Calculated properties

| Crystal | Symmetry | System | Method | Remark | Result |
|---|---|---|---|---|---|
| (110)-oriented Ru5 Sc1 V4 surface | #123 | 8.5 Å thin film | PET-OMAD-S (machine-learned potential) | - | surface energy 2.27 J/m2 |
| Co3 Fe1 Mn1 Ni3 | #12 | - | DFT (LDA) | doubtful: it includes the strain energy of another functional's geometry | formation energy 0.01 eV/atom |
| (100)-oriented Ag1 Ga1 Mg2 S4 surface | #121 | 5.7 Å thin film | DFT (LDA) | doubtful: it includes the strain energy of another functional's geometry | surface energy 1.02 J/m2 |
| Br5 Cl1 Zr2 | #38 | - | r²SCAN+D3(BJ) | - | calculated widest gap near the Fermi level 1.501 eV; calculated gap between filled and empty levels 0.379 eV |
| Ir2Ni3 | R-3m | (10-11) surface, 4.5 Å film | DFT (LDA) | - | work function 4.93 eV |
| Ba2YZrO6 | C2/m | - | TASK | - | density of states within about 0.4 eV of the Fermi level 0.940 states/eV per atom |
| half-Heusler TiPtGe | F-43m | Zr substituting for Pt, 1 in 8 | DFT (r2SCAN) | - | lattice constant a 6.023 Å; mean distance from the doped site to its 8 nearest neighbours 2.709 Å; change in volume per atom 3.756 % |
| Ti5S4 | I4/m | (110) surface, 13.2 Å film | hybrid DFT (HSE06) | - | calculated band gap 0.00 eV |
| (010)-oriented Al1 Ga1 S3 surface | #62 | 3.6 Å thin film | DFT (LDA) | doubtful: it includes the strain energy of another functional's geometry | surface energy 0.47 J/m2 |
| La3 P2 | #166 | neutral Va$_\text{P}$, 35 atoms per supercell | hybrid DFT (HSE06) | - | density of states within about 0.4 eV of the Fermi level 0.772 states/eV per atom |
| Co3 Ga1 Mg2 | #194 | - | PET-OMat-S (machine-learned potential) | - | bulk modulus 110 GPa |
| (110)-oriented As1 Ba1 Cu1 surface | #109 | 7.8 Å thin film | hybrid DFT (HSE06) | - | ionization potential 3.71 eV |
| In2Ga3As4Bi | F222 | - | DFT (r2SCAN) | - | density 5.873 g/cm³; mean distance to the nearest neighbour 2.548 Å; mean distance from Ga to its 4 nearest neighbours 2.566 Å |
| (101)-oriented Fe4 Ni1 Pt5 surface | #123 | 10.6 Å thin film | hybrid DFT (HSE06) | - | calculated band gap 0.00 eV |
| Ir4 Pt1 V5 | #123 | - | SevenNet-l3i5 (machine-learned potential) | - | bulk modulus 266 GPa |
| Co4CuSe8 | F-43m | (001) surface, 4.9 Å film | DFT-PBEsol | - | density of states within about 0.2 eV of the Fermi level 0.809 states/eV per atom |
| Cu2ZnGeS2Te2 | C2 | Br substituting for S, 1 in 8 | DFT (LDA) | doubtful | net spin moment of the cell 0.000 μB; largest spin moment on one atom 0.000 μB |
| Al1 C2 Ga1 Ta4 | #187 | B$_\text{C}$, substitution level 1/8 | SOGGA | - | density of states within about 0.4 eV of the Fermi level 0.324 states/eV per atom |
| N1 V3 Zn2 | #213 | - | DFT-PBEsol | - | calculated gap between filled and empty levels 0.000 eV |
| Ge1 Mn1 Se4 | #10 | 2D sheet, 1-layer | rVV10 | - | density of states within about 0.2 eV of the Fermi level 0.272 states/eV per atom; spin polarisation near the Fermi level -22.21 %; largest spin moment on one atom 2.766 μB |
| kesterite-type Cu$_2$ZnSnS$_4$ | - | Ge$_\text{Zn}$, substitution level 1/4 | MS-PBEl | doubtful: it includes the strain energy of another functional's geometry | substitution energy 2.08 eV |
| Mg1 Pb4 S1 Se2 Te2 | #107 | - | hybrid DFT (HSE06) | - | calculated band gap 0.87 eV |
| Ca1 Mg5 Y4 | #123 | neutral Y$_\text{Mg}$ (site 1 of 3), 40-atom simulation cell, with respect to the elemental phases | MS-PBEl | doubtful: it includes the strain energy of another functional's geometry | formation energy 1.03 eV |
| Pt5 Pu1 | #8 | Au$_\text{Pt}$ (site 3 of 3), substitution level 1/30 | DFT-PBEsol | - | density of states within about 0.4 eV of the Fermi level 1.694 states/eV per atom; net spin moment of the cell 0.063 μB; largest spin moment on one atom 4.439 μB |